Simulation summary

A surface Mo atom (bonded to 10 Mo, and to Si of the adsorbate; level with the adsorbate-free surface's top heavy atom; one of 2 alike) beside reacted Si(nPr)Cl3 (split into C3H7Si (on Mo) and 3 × Cl (on Mo)) on clean Mo(110) (surface coverage 0.89 nm⁻²) was studied in RPBE ΔSCF on r2SCAN+rVV10 geometries (remark: its lab check passed, but had no case like this; other products may be lower), where its binding energy E_b of the molybdenum 3d5/2 level with respect to the Fermi energy after calibration to one experimental line equals 227.58 eV and its Mo 3d5/2 chemical shift referenced to the substrate's own Mo 3d5/2 line equals -0.32 eV.